an isolated pair of neutral B and Pt atoms (lowest electronic state found, relative to the separate atoms) was studied in scalar-relativistic ωB97M-V (remark: not checked against measurements; lacks spin-orbit coupling, which matters here), where its V(r = 1.4 Å) equals -1.452 eV and its V(r = 1.5 Å) equals -3.624 eV.
Within HSE06 (partly with r2SCAN force constants) + T-matrix and Boltzmann transport, F incorporated on the As sublattice in GaAs (charge state 0, off-center F resembling a vacancy-interstitial pair, defect density 1e20 cm⁻³) (remark: the same calculation in r2SCAN missed its lab check) is found to have a LTC at 300 K with a 20 nm boundary MFP of 4.99 W/mK, a LTC at 300 K with a 100 nm boundary MFP of 8.61 W/mK and a LTC at 300 K with a 1000 nm boundary MFP of 13.7 W/mK.
Within RPBE//rev-vdW-DF2, CH3C(CH)(CH3)NH2(ads) on Cu(111) (remark: the same calculation in rev-vdW-DF2 missed its lab check) is found to have a ΔE_form with CH4, NH3 and H2 gases as the energy reference of 5.40 eV.
A Co interstitial defect in 4H-SiC (P63mc) was studied in r²SCAN (remark: a lower state may be missing), where its Co site-projected magnetic moment inside the PAW augmentation sphere, defect charge +1 equals 1.59 μ_B and its Co site-projected magnetic moment inside the PAW augmentation sphere, defect charge 0 equals 0.72 μ_B.
the loss of H⁺ from [CaF(H2O)7]⁺ to give [CaF(OH)(H2O)6] in water was studied in r2SCAN-D4/SMD//B3LYP-D4 with no outer waters and a literature proton hydration energy (remark: the same calculation in ωB97M-V/SMD missed its lab check; the method's mean absolute error on like measurements is 4.0 log units), where its ionisation constant pKa at 25 °C equals 16.2.
Within rev-vdW-DF2//r2SCAN+rVV10, the reaction 1/2 H2(g) → H(surface) on initially bare Mo(110), after adsorbing 7.2 H per nm² (0.84 nm² cell) (remark: r2SCAN+rVV10 missed its lab check) is found to have a coverage-averaged reaction energy, 0 → this coverage of -0.73 eV and an average ΔE of reaction over the coverage range from 4.8 per nm² to the present coverage of -0.76 eV.
An ordered monolayer of the aminosilane C15H35NOSi (O-H* + R-SiMe2(NMe2) → O-SiMe2R* + HNMe2, R = 11-hydroxyundecyl) on OH-terminated α-quartz SiO2(0001) with 9.7 geminal OH groups per nm² (surface density 2.44 molecules per nm², 2 in each cell) was studied in BEEF-vdW on rev-vdW-DF2 geometries (remark: not checked against measurements), where its monolayer formation energy per molecule from the uncoated substrate and the vapor (negative values favorable) equals -1.20 eV.
Within ωB97X-D3(BJ), the formation of CoH(OH)(CO)2(NO) from Co(CO)2(NO) and H2O by gas-phase oxidative addition is found to have a R_O–H (reacting bond in reactant 2) of 0.96 angstrom, a Mayer bond order of the reacting O-H bond in the second reactant of 1.00 and a charge on the oxygen centre in the second reactant by Hirshfeld partitioning of -0.33 e.
the polar Pca2₁ phase of ZrO2 with 6.25 cat.% Ce (relaxed lattice parameters and positions (zero stress), one Zr30Ce2O64 SQS, no configurational averaging) was studied in r2SCAN+rVV10, where its a-axis lattice constant equals 5.289 angstrom, its unit-cell dimension along the b axis equals 5.088 angstrom and its cell length c equals 5.110 angstrom.
Within rev-vdW-DF2, pyrrole adsorbed on bare cubic TaN(100), distorted (coverage 0.65 per nm², intact) (remark: the same calculation in r2SCAN+rVV10 missed its lab check; the thin slab distorts; the surface is metastable, as it has a lower form) is found to have an adsorbate binding energy Eb (more negative = stronger binding) of -1.75 eV.
Within harmonic transition-state theory on RPBE//rev-vdW-DF2, the loss of one H atom from adsorbed C2H4 to the Ru(10-15) surface, leaving CH2CH* and H* is found to have a log10(kf/s⁻¹) at 200 °C of 8.5, a log10(kf/s⁻¹) at 300 °C of 9.3, a log10(kf/s⁻¹) at 400 °C of 9.9, a log10 of the site-normalized backward rate constant in s⁻¹ at unit coverages, 300 °C of 10.5 and a log10 of the reactive sticking coefficient at 300 °C of 0.0.
the Si adatom on Ni/Si-terminated fluorite NiSi2(331) (ideal cut, lowest-energy termination) was studied in PBEsol (remark: not checked against measurements; which defect holds an off-stoichiometry is unsure; this ideal face wouldn't be stable in equilibrium), where its 300 °C effective formation energy referred to the bulk crystal at stoichiometry equals 0.23 eV.